Computed values

Σ3 [1-10] asymmetric tilt CSL boundary joining the (33-1) and (1 1 13) planes in diamond-cubic silicon; r2SCAN; d_min(Si-Si): 2.31 Å